Calculated properties

gaseous HfCl4(thf) (name: tetrachloro(tetrahydrofuran)hafnium) was studied in ωB97X-D3(BJ), where its zero-point energy equals 3.408 eV.
gaseous Al2Cl6 (name: aluminium trichloride dimer) was studied in ωB97X-D3(BJ), where its zero-point energy equals 0.308 eV, its smallest harmonic wavenumber equals 9 cm^-1 and its ω_max (harmonic) equals 636 cm^-1.
Within ωB97X-D3(BJ), gaseous Ru(acac)(cod)⁺ (triplet, cation of: (acetylacetonato)(1,5-cyclooctadiene)ruthenium) is found to have a zero-point energy of 8.143 eV.
Within ωB97X-D3(BJ), gaseous InH3(py)⁺ (doublet, in loosely held pieces, cation of: trihydrido(pyridine)indium) is found to have a zero-point energy of 3.097 eV.
Within ωB97X-D3(BJ), gaseous SiCl2(NH3)⁻ (doublet, in loosely held pieces, anion of: amminedichlorosilicon) is found to have a zero-point energy of 1.042 eV, a smallest harmonic wavenumber of 44 cm^-1 and an ω_max (harmonic) of 3580 cm^-1.
gaseous Ru(C2H4)⁺ (quartet, cation of: (ethylene)ruthenium) was studied in ωB97X-D3(BJ), where its zero-point energy equals 1.452 eV, its smallest harmonic wavenumber equals 324 cm^-1 and its ω_max (harmonic) equals 3239 cm^-1.
Within ωB97X-D3(BJ), gaseous CF3SH⁺ (doublet, cation of: trifluoromethanethiol) is found to have a zero-point energy of 0.627 eV, a smallest harmonic wavenumber of 164 cm^-1 and an ω_max (harmonic) of 2650 cm^-1.
gaseous Zr(NHMe)(OMe)3 (name: trimethoxo(methylamido)zirconium) was studied in ωB97X-D3(BJ), where its zero-point energy equals 4.837 eV.
gaseous GaCl2(NH3) (name: amminedichlorogallium) was studied in ωB97X-D3(BJ), where its zero-point energy equals 1.117 eV, its smallest harmonic wavenumber equals 22 cm^-1 and its ω_max (harmonic) equals 3624 cm^-1.
gaseous Ru(C6H6)⁻ (quartet, anion of: (benzene)ruthenium) was studied in ωB97X-D3(BJ), where its zero-point energy equals 2.746 eV.
gaseous ZrCpCl3 (name: trichloro(cyclopentadienyl)zirconium) was studied in ωB97X-D3(BJ), where its zero-point energy equals 2.434 eV.
gaseous MgCp(SH)⁺ (doublet, cation of: (cyclopentadienyl)(sulfanyl)magnesium) was studied in ωB97X-D3(BJ), where its zero-point energy equals 2.460 eV.